Calculated properties

bare Cu(100), O atom (bonded to C; one of 4 alike) of intact adsorbed Mo(CO)6, coverage 0.99 per nm² by RPBE ΔSCF on r²SCAN+rVV10 geometries (remark: its lab check passed, but had no case like this; at best metastable, as a reacted form is lower) → O 1s binding energy (referenced to the Fermi level, calibrated to one measured line) 532.66 eV
monoclinic HfO2(001) on amorphous SiO2, O atom (bonded to 3 Hf at 2.05 to 2.12 Å; 0.3 Å from the defect's centre; 3.1 Å into the monoclinic HfO2 from the interface) at an O vacancy (charge +2; 3.4 Å into the monoclinic HfO2 from the interface) in a stack by PBEsol ΔSCF on HSE06 geometries (remark: atoms' shifts narrowly missed their lab check; one small model of the interface; atoms move off their sites; the defect has rebonded away from its first site) → EB(O 1s, with defect) − EB(O 1s, same atom without defect) 1.25 eV, O 1s core-level shift in the initial-state approximation, with respect to the same atom in the absence of the defect 1.37 eV, final-state contribution to the O 1s core-level shift relative to the same atom without the defect -0.12 eV
In-Ga-Zn oxide (amorphous, 1:4:1 metal atomic ratio), O atom (bonded to 3 Ga; 3.40 Å from the defect) at an O vacancy (charge 0; the missing O was bonded to 1 In and 2 Ga; nearest metals Ga at 1.8 Å, In at 1.8 Å, Ga at 2.6 Å, Ga at 3.3 Å and Ga at 3.3 Å) by DFT-r2SCAN (remark: not checked against measurements; a learned potential made the glass; with the core hole its sign may differ) → initial-state chemical shift of the O 1s binding energy from its mean in the defect-free film -0.34 eV, initial-state O 1s core-level binding energy shift relative to the same atom in the defect-free structure 0.07 eV
β-Si₃N₄, pair made of Si-site B and a Si-on-N antisite defect (BSi–SiN), on the N site with 3 Si neighbours at a mean 1.73 Å, net spin 0 μB at charge +2 and 1 μB at charge +1 by DFT-HSE06 (remark: such barriers missed their lab check, and real ones can be far lower) → Eb (Marcus), electron capture, q = +2 1.38 eV, height of the crossing point above the initial-state minimum in the configuration coordinate diagram, hole capture at q = +1 0.02 eV, Eb (Marcus), hole capture, q = +1 0.00 eV
quartz (SiO₂) (P3₂21, #154), pair made of Si-site Mg and Si-site Zr (MgSi–ZrSi), charge -2, atom: Mg with 4 O at 1.87 to 1.92 Å, part of the defect by DFT-r2SCAN → Mg Bader charge q (ground state) 1.66 e
monoclinic BiSbTe₃ (P2/m, #10), P at an interstitial site (Pᵢ), an ordered alloy by DFT-HSE06 → shortest P–Te separation, defect charge +3 2.51 Å, shortest P–Te separation, defect charge -1 2.46 Å
amorphous In-Ga-Zn oxide (In:Ga:Zn = 3:1:2), O atom (bonded to 3 In and 1 Zn; 3.84 Å from the defect) at an O vacancy with one H 3.6 Å away (charge -1; as H on metal; the missing O was bonded to 3 In and 1 Ga; the metals nearest to the vacant site are Zn at 1.5 Å, Ga at 1.6 Å, In at 2.5 Å, Zn at 2.8 Å and Zn at 3.5 Å) by HSE06 on r²SCAN geometries (remark: such values missed their lab check; a learned potential made the glass; it may ionize in a larger cell; metals trap two of the electrons, and in HSE06 such forms are almost never as stable as charge +1) → ¹⁷O quadrupolar coupling constant C_Q 2.34 MHz
bare non-crystalline InGaZnO₄, F atom (in ClF2; bonded to Cl) of reacted ClF3 (split into ClF2 (on In and O) and F (on Zn)), coverage 0.86 per nm² by HSE06 ΔSCF on r²SCAN+rVV10 geometries (remark: not checked against measurements; one small patch, and a learned potential made the glass; other products may be lower; less sure, as electrons probably drifted into a level that the hole pulls down) → F 1s BE shift from the 3-atom average of F bonded to Cl in gas-phase ClF₃ -0.79 eV
In-Ga-Zn oxide (amorphous, 1:1:4 metal atomic ratio), metal atom (of those within 4 Å) whose 1s level changes most at an O vacancy (charge +2) by HSE06 on r²SCAN geometries (remark: such values missed their lab check, which had only other elements; a learned potential made the glass; some sites include a lasting rearrangement of the glass) → ¹¹⁵In C_Q magnitude (mean of 6 In sites) 288 MHz, ¹¹⁵In nuclear quadrupole coupling constant C_Q (absolute value, minimum over 6 indium sites) 197 MHz, highest absolute value of C_Q(¹¹⁵In) across 6 sites occupied by indium 350 MHz, SD (1σ) of abs(C_Q) for ¹¹⁵In over 6 In sites 65 MHz
amorphous In-Ga-O with In:Ga = 3:1, O atom (bonded to 2 In and 1 Ga; 3.52 Å from the defect) at an O vacancy holding two H (charge +2; as one H on metal and a hydroxyl; the missing O was bonded to 2 In and 2 Ga; nearest metals Ga at 1.8 Å, In at 2.4 Å, Ga at 2.4 Å, In at 2.4 Å and Ga at 3.4 Å) by DFT-r2SCAN (remark: not checked against measurements; a learned potential made the glass; without the cell's charged background, about 0.2 eV higher per unit of positive charge; with the core hole its sign may differ) → initial-state chemical shift of the O 1s binding energy from its mean in the defect-free film 0.12 eV, initial-state O 1s core-level binding energy shift relative to the same atom in the defect-free structure 0.20 eV
amorphous In-Ga oxide (In:Ga = 1:5), O atom (bonded to 3 Ga; 2.95 Å from the defect) at interstitial H (charge +1; as a hydroxyl; nearest metals Ga at 2.4 Å, Ga at 2.5 Å, Ga at 2.6 Å, In at 2.8 Å and Ga at 2.8 Å) by LAK on r²SCAN geometries (remark: such values missed their lab check; a learned potential made the glass) → ¹⁷O quadrupolar coupling constant C_Q 5.15 MHz
pristine AlN(101̄0), ordered monolayer of the phosphonic acid C12H24F3O3P (R-PO(OH)2 → RPO3H* + H*, R = 12,12,12-trifluorododecyl, H* on a surface anion) by BEEF-vdW on rev-vdW-DF2 geometries (remark: this kind of calculation missed its lab check; at one density or more, protons moved, so the layer isn't quite the equation's product; at one density or more, the molecules pull a cation off the surface, and may etch it) → packing density with the lowest energy per molecule among 2.59, 3.24 and 4.32 3.24 molecules/nm²
zinc oxide ZnO, Zn-site Sn (SnZn), charge +2 by HSE06 (partly with r²SCAN force constants) + T-matrix (remark: not checked against measurements; the defect's scattering is probably a little low; a charged defect's resonance can depend on the cell's size; the change in the bonds probably reaches beyond the atoms calculated) → lowest resonance frequency in phonon scattering from the phase shifts, including broad resonances 2.5 THz
hexagonal Ge₃N₄ (P6₃/m, #176), β-Si3N4-type structure, in tension along [2-1-10], other stresses relaxed by DFT-PBEsol → true stress in tension at 15% strain 31.4 GPa, true stress in tension at 16.2% strain 33.2 GPa, true stress in tension at 16.9% strain 33.5 GPa
gas-phase dissociative electron attachment e⁻ + Pt(OH)(acac) → Pt(acac)⁻ + OH, acac: acetylacetonato by B2GP-PLYP-D3(BJ)//ωB97X-D3(BJ) (remark: not checked against measurements) → thermodynamic energy threshold E_thr at 0 K 2.43 eV
α-Al₂O₃(0001) bearing 15.3 bridging OH per nm² (hydroxylated), reaction O-H* + BMe3 → O-BMe2* + CH4 (first ligand exchange), 1.37 nm² cell by HSE06-D3(BJ)//r²SCAN+rVV10 (remark: r2SCAN+rVV10 missed its lab check on barriers) → activation energy from the adsorbed state 1.32 eV, TS energy relative to isolated reactants 0.77 eV, reverse energy barrier from the product state before desorption 2.27 eV, overall kinetic barrier (largest E_later − E_earlier over all pairs of states, counting desorption) 1.32 eV
bare Ge(100), with buckled dimers (p(2×2)), C atom (in C2H6N; bonded to 3 H and N; one of 2 alike) of the adsorbed product of the step Zr(NMe2)4 → Zr(NMe2)3* + NMe2*, coverage 0.78 per nm² by r²SCAN on r²SCAN+rVV10 geometries (remark: the product may have lower forms) → ground-state QTAIM charge of C 0.41 e, Bader charge on core-ionised C, counting the hole's positive charge -0.78 e, gain in QTAIM electron population of the adsorbate due to the core hole (exaggerates the charge transfer) 0.18, difference between the highest and lowest initial-state C 1s shifts of like atoms 0.10 eV
monoclinic HfO₂ (P2₁/c, #14), pair made of Hf-site Lu and Cu at an interstitial site (Lu_Hf–Cuᵢ), in its lowest form at each charge by DFT-r2SCAN (remark: the supercell may bias an open shell's anisotropy; not checked against measurements) → gradient of formation energy against tensile biaxial strain, (001) plane, charge +1, p-type limit (EF at VBM) -206 meV/%, rate of change of formation energy with axial tensile strain, stress applied along [100] only, charge +1, electron chemical potential at the valence band maximum -100 meV/%
reaction Al(Me-amd)Cl* → Al(Me-amd)* + Cl* on Al/Cu-terminated η2-CuAl(001) (axes b < c < a), Me-amd: N,N'-dimethylacetamidinate by harmonic transition-state theory on rev-vdW-DF2 (remark: this method missed its lab check on barriers) → decadic logarithm of the forward rate coefficient in s⁻¹ at 200 °C 1.9, decadic logarithm of the forward rate coefficient in s⁻¹ at 300 °C 4.2, decadic logarithm of the forward rate coefficient in s⁻¹ at 400 °C 5.8, log10 of the reverse rate constant in s⁻¹ at 300 °C, per site at unit coverages 10.3
gaseous Fe(NO)2, name: dinitrosyliron by binary-encounter-Bethe (BEB) theory on G0W0 levels//ωB97X-D3(BJ) (remark: not checked against measurements; spin-contaminated) → maximum total EI cross section 10.4 Å², incident electron energy at maximum ionization cross section 98 eV
cubic hafnium carbide HfC (Fm3̄m, #225), in tension along [111], other stresses relaxed by DFT-PBEsol (remark: the same calculation in r2SCAN missed its lab check; in r2SCAN an instability sets in before the peak) → ideal tensile strength (first maximum of the true stress) 84.1 GPa
gaseous Bi(NH2)2, name: diamidobismuth by binary-encounter-Bethe (BEB) theory on G0W0 levels//ωB97X-D3(BJ) (remark: not checked against measurements) → electron-impact total ionization cross section (TICS) at 50 eV 10.9 Å², electron-impact total ionization cross section (TICS) at 70 eV 11.1 Å², electron-impact total ionization cross section (TICS) at 100 eV 10.5 Å², electron-impact total ionization cross section (TICS) at 200 eV 8.04 Å², electron-impact total ionization cross section (TICS) at 500 eV 4.59 Å², electron-impact total ionization cross section (TICS) at 1000 eV 2.75 Å²
one Ni atom dissolved in the fluorosilicate dielectric (SiOF) with 7% F, charge +1, Fermi level at mid-gap, mean over cells' lowest sites by HSE06 on r²SCAN geometries (remark: not checked against measurements; the glass is a bond-switching model) → E_sol (ref. free Ni atom) -1.94 eV
gallium phosphide GaP, pair made of Ga-site Si and Ga-site Si (SiGa–SiGa), charge 0, Cs symmetry, local vibrational mode: the 6th highest of 6, in a phonon gap by DFT-r2SCAN (remark: its lab check passed, but had no case like this; the structure may be metastable in r2SCAN) → harmonic wavenumber 269 cm-1, harmonic vibrational frequency ω after ²⁸Si-to-³⁰Si isotopic substitution of the defect's two Si atoms 268 cm-1
bare Ni(111) surface, ordered monolayer of the amine C10H6F17N (R-NH2 → RNH2*, R = 1H,1H,2H,2H-perfluorodecyl), 3.21 molecules per nm², 1 per cell by optB88-vdW on rev-vdW-DF2 geometries (remark: not checked against measurements; noisy by about 0.05 eV) → WF of the uncoated surface 5.38 eV
thermal (non-plasma) ALD of ZrAl₃ on Al-terminated ZrAl₃(110) with the D0₂₃ structure, using ZrCl₄, AlI₃ and H₂ in sequence, doses: 10 Pa for 2 s then 100 Pa for 10 s then 100 Pa for 10 s, with 5 s purges by a mean-field microkinetic model on RPBE//rev-vdW-DF2 (worse than guessing on published processes) (remark: this model missed its lab check; saturation is unsure, as dense layers rebuild the surface; etching; that may be false, as this functional puts deposition too far uphill; the amount may depend on the film's assumed reach) → net Al growth per cycle at 300 °C -11 atoms/nm², net Zr growth per cycle at 300 °C -3.8 atoms/nm², net Al growth per cycle at 400 °C -11 atoms/nm², net Zr growth per cycle at 400 °C -3.8 atoms/nm²
a shorted capacitor of polar (Pca21) Hf0.5Zr0.5O2 (001) between Ti-ended TiN(111) electrodes, 8 cation planes thick, ordered alloy, rock-salt TiN strained to fit the film, abrupt single-domain model, polarization counted from cubic fluorite, polarized from bottom to top, with one added H atom between cation planes 7 and 8 from the bottom, one per 79 Å², neutral cell, planes counted from the interface that the polarization points away from by r²SCAN+rVV10 (remark: not checked against measurements; the film became distorted at an interface) → mean net Bader charge on the cations of cation layer 1 2.19 e, mean net Bader charge on the cations of cation layer 2 2.67 e, mean net Bader charge on the cations of cation layer 3 2.67 e, mean net Bader charge on the cations of cation layer 4 2.67 e, mean net Bader charge on the cations of cation layer 5 2.67 e, mean net Bader charge on the cations of cation layer 6 2.64 e
CH₃N(CH₃)NH adsorbed on the Pt(111) surface by r²SCAN+rVV10//rev-vdW-DF2 (remark: the same calculation in rev-vdW-DF2 missed its lab check) → formation energy relative to CH₄(g), NH₃(g) and H₂(g) 2.09 eV
clean Mo(110) surface, band of the antisymmetric C-H stretch of CH3 bonded to Mo and Si (2 modes per cell) at the reacting site after the step SiHMe3 → SiMe3* + H*, 1.1 nm² cell by DFT-PBEsol (remark: not checked against measurements; the product may have lower forms) → IR intensity per cell with the field normal to the surface 0.0 km/mol
bare Ru(0001), band of the symmetric Ru-C stretch of CH3 bonded to three Ru (one mode per cell) at the reacting site before the step Me* → CH2* + H* (earlier: Me is adsorbed alone), 1.0 nm² cell by r²SCAN+rVV10 (remark: such values missed their lab check in r2SCAN+rVV10) → harmonic wavenumber 390 cm-1, harmonic frequency with H replaced by D 364 cm-1
gaseous LaEt2(OH), name: diethyl(hydroxo)lanthanum by ωB97M-V//ωB97X-D3(BJ) → E(cation//rearranged cation) − E(cation//neutral) -1.02 eV
cubic Rh (Fm3̄m, #225), random substitution of rhodium by titanium, 12.0 per 100 lattice sites by LDA on PBEsol geometries → density of states at the Fermi level 1.1 states/(eV atom)